Calculated properties

formula & case & functional & remark & result \\
\hline
thermal atomic layer deposition of Ni on Ni(111) from Ni(CO)4 and (CH3)2NNH2, with Ni(CO)4 dosed first & doses: 10 Pa for 2 s then 100 Pa for 10 s, with 5 s purges & a mean-field microkinetic model on rev-vdW-DF2 (worse than guessing on published processes) & this model missed its lab check; may miss an oxide, with no Hubbard U; the model has no sink for the precursor's carbon, so any that stays limits growth; unlimited, CVD-like growth from an endless supply of gas, with solid C favoured & net Ni deposition per ALD cycle at 100 °C 3.3 atoms/nm²; net Ni deposition per ALD cycle at 200 °C 2000 atoms/nm²; net Ni deposition per ALD cycle at 300 °C 100000 atoms/nm²; net Ni deposition per ALD cycle at 400 °C 160000 atoms/nm² \\
sequential thermal exposure of Ni/Si-terminated NiSi(010) (axes b < a < c) to NiCl$_{2}$, then SiHCl$_{3}$, then H$_{2}$ for NiSi ALD & doses: 10 Pa for 2 s then 100 Pa for 10 s then 100 Pa for 10 s, with 5 s purges & a mean-field microkinetic model on RPBE//rev-vdW-DF2 (worse than guessing on published processes) & this model missed its lab check; growth may be false or begin too cold, as the functionals may put it too far downhill; growth from the precursor alone may be false; saturation is unsure, as dense layers rebuild the surface; self-limited growth, off the film's composition & net Ni deposition per ALD cycle at 400 °C 3.3 atoms/nm²; net Si deposition per ALD cycle at 400 °C 1.2 atoms/nm² \\